Simulation summary

orthorhombic Zr₇Ni₁₀ [Cmce] was studied in DFT-r2SCAN, where its bulk elastic modulus equals 158 GPa.

Within DFT-r2SCAN, MnAu₅ [Cmmm] is found to have a log-log slope of magnetic moment versus volume of 0.24 and a bulk modulus of elasticity of 142 GPa.

Within DFT-r2SCAN, Rb₂HAsO₄·2H₂O [P2₁/c] is found to have a band gap pressure coefficient of 134 meV/GPa, a theoretical band gap volume deformation potential of -3.38 eV, a theoretical volume deformation potential of the minimum direct band gap of -3.75 eV and a bulk modulus of elasticity of 25.2 GPa.

Y₂CuGa [P4/mmm] was studied in DFT-r2SCAN, where its spectral position of the reflectivity minimum equals 420 nm and its dip reflectance equals 46 %.